Calculated properties

Task: estimate the PBE0-D3(BJ) on r2SCAN+rVV10 geometries result for the reaction Al-N + NH3 → Al-NH2 + H-N of one molecule with one Al-N bond in AlN in non-crystalline form (reaction at one typical 1.9 Å bond, where the attacked Al has 4 N ligands and the departing N binds 4 Al at 112°, 116° and 121° to that bond) (remark: barely checked against measurements; a learned potential made the glass; other bonds change too; probably about 0.2 eV too low, to judge by coupled cluster on molecules; the search is unsure in glasses with a metal; next to no barrier is left with zero-point energy; the attacked bond doesn't fully break).
Answer: reaction barrier measured from the molecule's most stable state beside the bond 0.13 eV

Task: estimate the CCSD(T)//PBE0-D3(BJ) result for the gas-phase reaction Rh(EtCp)(C2H4)2 + H2 → RhH(C2H4)2 + EtCpH (remark: not checked against measurements; the saddle lies below the separated products; oxidative addition wasn't searched).
Answer: apparent enthalpy barrier of the single step at 298 K, relative to infinitely separated reactants 180.2 kJ mol⁻¹

Q: What does PBE0-D3(BJ)//ωB97X-D3(BJ) give for the gas-phase dissociative electron attachment e⁻ + MeCN → CN⁻ + CH3 (parent molecule: acetonitrile) (remark: not checked against measurements)?
A: The Eth (thermochemical, 0 K) is 1.52 eV.

Q: What does ωB97M-V//ωB97X-D3(BJ) give for gas-phase cleavage of the parent ion GaCl2(NSi2H6)⁺ into the fragment ion GaCl(NSi2H6)⁺ and atomic Cl (remark: not checked against measurements)?
A: The dissociation energy D_0 is 2.17 eV.

Task: estimate the ωB97M-V//ωB97X-D3(BJ) result for the gas-phase dissociation C2F5CN⁺ (much stretched) → CF2CN⁺ + CF3 (parent molecule: pentafluoropropionitrile) (remark: not checked against measurements; DFT may falsely share the charge between the ion's pieces).
Answer: dissociation energy D_0 0.92 eV

Q: What does HSE06 on r2SCAN geometries give for an O atom (bonded to 1 In, 1 Ga and 2 Zn at 1.91 to 2.14 Å) in amorphous oxide with a metal composition of In:Ga:Zn = 2:2:1 (defect-free, melt-quenched sample 1) (remark: such values missed their lab check; a learned potential made the glass)?
A: The ¹⁷O quadrupole coupling constant (C_Q) is 2.13 MHz.

Q: What does PBE0-D3(BJ)//ωB97X-D3(BJ) give for gaseous IrO(C2H4)Cp?
A: The singlet–triplet gap (ET − ES) is 2.8 kJ mol⁻¹.

Q: What does HSE06 on r2SCAN+rVV10 geometries give for Pca2_1 ZrO2:Ce (6.25% of cation sites) with the dopants placed in successive adjacent cation planes perpendicular to the polar phase's c axis (Zr30Ce2O64 cell at zero stress, coherent polarization reversal in which polar layers become spacers and vice versa)?
A: The calculated Eg (at the transition state) is 4.08 eV.

Q: What does r2SCAN give for a Ga atom (bonded to 5 O; 3.20 Å from the defect) at interstitial H (charge -1; as H on metal; nearest metals Zn at 1.6 Å, Ga at 1.8 Å, In at 3.1 Å, Ga at 3.2 Å and Ga at 3.2 Å) in amorphous oxide with a metal composition of In:Ga:Zn = 1:2:1 (remark: such values missed their lab check; a learned potential made the glass; usually not the lowest form at this charge)?
A: The gallium-71 quadrupolar coupling C_Q is 13.2 MHz and the asymmetry parameter of the nuclear quadrupole interaction is 0.58.

Task: estimate the r2SCAN result for an O atom (bonded to 2 In and 1 Ga; to 2 In, 1 Ga and 1 Zn without the defect; 3.13 Å from the defect) at an O vacancy (charge +2; the missing O was bonded to 3 In; nearest metals In at 2.4 Å, In at 2.6 Å, In at 2.9 Å, In at 2.9 Å and Zn at 3.2 Å) in amorphous oxide with a metal composition of In:Ga:Zn = 10:1:1 (remark: not checked against measurements; a learned potential made the glass; without the cell's charged background, about 0.2 eV higher per unit of positive charge; with the core hole its sign may differ).
Answer: initial-state O 1s core-level binding energy shift relative to the O average in the defect-free film -0.07 eV and O 1s BE shift (initial state only, same atom, defective minus pristine) 0.16 eV

Task: estimate the rev-vdW-DF2 result for the elementary step Al(C2H5)2F* → Al(C2H5)2* + F* at the Al/Rh-terminated (110) surface of RhAl (remark: this method missed its lab check).
Answer: reaction barrier measured from the adsorbed reactant 0.87 eV and energy of the activated complex relative to the reactant in the gas phase -1.03 eV

Task: estimate the r2SCAN on r2SCAN+rVV10 geometries result for a surface Ru atom (bonded to 2 H and 9 Ru, and to N of the adsorbate; 0.1 Å above the adsorbate-free surface's top heavy atom) beside reacted NH2 (turned into NH3 (with H from the slab, on Ru)) on 1 ML H(fcc)/Ru(0001) (adsorption density 0.99 nm⁻²) (remark: other products may be lower).
Answer: ground-state QTAIM charge of Ru 0.26 e and QTAIM charge of Ru in the presence of the core hole, including the hole's charge -0.05 e

Task: estimate the B2GP-PLYP-D3(BJ)//ωB97X-D3(BJ) result for gaseous Se(tBu)Cl (name: (tert-butyl)chloroselenium) (remark: not checked against measurements).
Answer: first vertical ionization energy 8.47 eV, AIE 8.36 eV and adiabatic electron affinity 1.44 eV

Task: estimate the LAK on r2SCAN geometries result for an In atom (neighbours O at 2.12, 2.14, 2.16, 2.18, 2.26 and 2.42 Å; nearest metal In at 3.16 Å; 4.45 Å from the defect) at an O vacancy (charge +1; the missing O was bonded to 1 In, 1 Ga and 1 Zn; nearest metals In at 1.8 Å, Zn at 2.1 Å, Ga at 2.8 Å, In at 3.0 Å and Ga at 3.3 Å) in low-density amorphous InGaZnO4 (5.24 g/cm³) (remark: not checked against measurements; a learned potential made the glass; the isotropic part lacks core polarization; this form is never the stable one in HSE06).
Answer: isotropic ¹¹⁵In HFCC 66.2 MHz, principal ¹¹⁵In hyperfine coupling constant of least magnitude 65.1 MHz, ¹¹⁵In hyperfine interaction along the principal axis of second-strongest coupling 65.7 MHz and principal value of A(¹¹⁵In) with the largest magnitude 67.6 MHz

Task: estimate the rev-vdW-DF2//r2SCAN+rVV10 result for the removal of one surface atom as GaF3(g) on rearranged bare β-Ga2O3(010) after HF adsorption to a coverage of 2.9 nm⁻² (1.37 nm² surface cell) (remark: not checked against measurements; a rebuilt layer, which a real surface needn't reach; an upper bound).
Answer: energy cost of removal at the easiest site found, with any ligands abstracted from the surface 4.80 eV

Task: estimate the transition-state theory on r2SCAN+rVV10 (no better than guessing on published processes) result for the initial uptake of MoCl5 after the inhibitor trimethylamine (100 Pa; a full layer wherever it stays) on bare Mo(110) versus amorphous Si3N4 with 4.3 NH2 and 4.3 NH per nm² (precursor at 10 Pa) (remark: this method missed its lab check on sticking probabilities; first steps on ideal surfaces, not a film's selectivity; one patch of a glass that a learned potential made; the slab has a lower form; this approach missed its lab check on selectivity; uptake on Mo(110) may be too high; uptake on Si3N4 may be too high).
Answer: base-10 logarithm of the uptake rate on Mo(110) relative to Si3N4 at 250 °C 0.0, base-10 logarithm of the uptake rate on Mo(110) relative to Si3N4 at 400 °C 0.1 and base-10 logarithm of the uptake rate on Mo(110) relative to Si3N4 at 550 °C 0.5

Task: estimate the B2GP-PLYP-D3(BJ)//ωB97X-D3(BJ) result for electron-impact cracking of W(PF3)2 gas to W(PF3)⁺ + PF3 + 2e⁻ (remark: not checked against measurements).
Answer: Eth (thermochemical, 0 K) 8.89 eV

Q: What does dielectric-dependent range-separated hybrid r2SCAN give for the O adatom on freestanding monolayer β-antimonene?
A: The lowest-energy charge state for a mid-gap Fermi level is 0.00 e and the exclusively stable charge state is 0.00 e.

Q: What does HSE06 on r2SCAN geometries give for a Zn atom (bonded to 4 O; 2.59 Å from the defect) at interstitial H (charge -1; as H on metal; nearest metals In at 1.9 Å, In at 2.3 Å, Zn at 2.6 Å, Zn at 2.9 Å and In at 3.2 Å) in amorphous InZnO_x (In/Zn = 5/1) (remark: such values missed their lab check; a learned potential made the glass; usually not the lowest form at this charge)?
A: The ⁶⁷Zn quadrupole coupling constant (C_Q) is 28.1 MHz.

Task: estimate the ωB97X-D3(BJ) result for the reaction of RhH(CO)4 with HCOOH to form Rh(HCOO)(CO)4 and H2 in the gas phase.
Answer: d(Rh–O) of the new bond in the first product 2.04 Å, BO_Mayer(Rh–O) of the new bond in product 1 0.62, Hirshfeld charge of Rh in the first product 0.27 e, newly formed H–H bond length in the second product 0.76 Å and MBO of the newly formed H–H bond in the second product 1.00

Q: What does a collision-limit estimate on PBE0-D3(BJ) give for the gas-phase reaction Fe(dmamp)3 → Fe(dmamp)2 + dmamp (dmamp: 1-dimethylamino-2-methyl-2-propoxo) (remark: not checked against measurements; a ground state's spin is unsure)?
A: The log10 of the upper limit to the high-pressure-limit rate constant (s⁻¹) at 200 °C is -5.2, the log10 of the upper limit to the high-pressure-limit rate constant (s⁻¹) at 300 °C is -0.4 and the log10 of the upper limit to the high-pressure-limit rate constant (s⁻¹) at 400 °C is 2.9.

Q: What does ωB97M-V//ωB97X-D3(BJ) give for the gas-phase ion-pair formation e⁻ + Rh(MeCp)(C2H4) → Rh(C2H4)⁺ + MeCp⁻ + e⁻ (remark: not checked against measurements)?
A: The Eth (thermochemical, 0 K) is 8.56 eV.

Q: What does r2SCAN+rVV10 give for one HCl molecule in phosphosilicate glass with one P to eight Si (modelled as Si32P4O74) (at one cell's lowest site, centred 3.03 Å from the nearest atom of the undisturbed glass, closest contact H to O 1.78 Å) (remark: not checked against measurements; the glass is a bond-switching model; for the intact gas, which may also react with the glass)?
A: The energy of solution from the gas phase (negative if energetically favourable) is -0.48 eV and the ΔZPE of dissolution is 0.06 eV.

Task: estimate the r2SCAN+rVV10 result for TiBr4 adsorbed on α-cristobalite SiO2(101) with 2.4 OSiMe3 and 2.4 OH per nm² (coverage 0.61 per nm², intact) (remark: distant slab atoms move, so it may depend on the cell's size; one of several forms of this termination).
Answer: shortest Ti_ads–O_surf bond distance 2.27 Å, closest H···Br hydrogen-bonding contact, surface O-H as donor 2.52 Å and largest change in Br-Ti bond length on adsorption 0.079 Å